First-principles data

Calculations on FeRhSi (Pnma) with r²SCAN yield a heat of formation of -0.5 eV atom⁻¹.